crystal; space group; theory; heat of formation [eV/atom]
GaSiO₃; P3̄1m, #162; DFT-r2SCAN; -2.46
Cd₅OS₄; Cmc2₁, #36; HSE06+D3; -0.77
LaPd₂Ga₂; P4/nmm, #129; DFT-r2SCAN; -0.87
ZrGeTe; P4/nmm, #129; rev-vdW-DF2; -0.83